First-principles data

HSE06 on r2SCAN geometries run on underdense amorphous InGaZnO4 of density 5.24 g/cm³, O atom (bonded to 2 In and 1 Ga; 2.94 Å from the defect) at an O vacancy holding two H (charge 0; as two H on metals; the missing O was bonded to 2 In and 2 Zn; nearest metals In at 1.9 Å, In at 2.2 Å, Zn at 2.3 Å, Zn at 2.3 Å and Ga at 3.4 Å) (remark: such values missed their lab check; a learned potential made the glass) finished: C_Q (e²qQ/h) of ¹⁷O = 5.15 MHz